DFT results

Compound  System  Functional  Remark  Result
amorphous In-Ga-Zn oxide (In:Ga:Zn = 2:3:1)  Ga atom (bonded to 4 O; 2.90 Å from the defect) at an O vacancy with one H 2.9 Å away (charge -1; as H on metal; the missing O was bonded to 1 In and 2 Ga; the metals nearest to the vacant site are Ga at 1.4 Å, Ga at 1.6 Å, In at 2.2 Å, Ga at 2.8 Å and Ga at 3.5 Å)  HSE06 on r2SCAN geometries  such values missed their lab check; a learned potential made the glass; metals trap two of the electrons, and in HSE06 such forms are almost never as stable as charge +1  ⁷¹Ga C_Q -18.4 MHz
amorphous 1:2:1 indium-gallium-zinc oxide  Ga atom (bonded to 4 O; 3.89 Å from the defect) at interstitial H (charge -1; as H on metal; nearest metals Ga at 1.6 Å, In at 2.1 Å, Zn at 2.9 Å, Zn at 3.4 Å and Zn at 3.4 Å)  DFT-r2SCAN  such values missed their lab check; a learned potential made the glass; usually not the lowest form at this charge; includes a lasting rearrangement of the glass  ⁷¹Ga C_Q -10.6 MHz; asymmetry η_Q of the quadrupole coupling tensor 0.79